First-principles data

Task: estimate the r²SCAN result for Nb₃V₈Pt [R3m].
Answer: CIE L* 83, a* -1, CIELAB b* 4 and C* value in CIELAB color space 5